Calculated properties

Calculations on a surface Ru atom (bonded to 9 Ru, and to N of the adsorbate; level with the adsorbate-free surface's top heavy atom; one of 2 alike) beside the adsorbed product of the step Ta(NMe2)5 → Ta(NMe2)4* + NMe2* on uncovered (0001) face of ruthenium (adsorbate coverage of 0.99 per nm²) with r²SCAN on r²SCAN+rVV10 geometries (remark: the product may have lower forms) yield a Bader atomic charge q(Ru) in the electronic ground state of 0.11 e and a Bader charge of Ru with the core hole (hole charge included) of -0.18 e.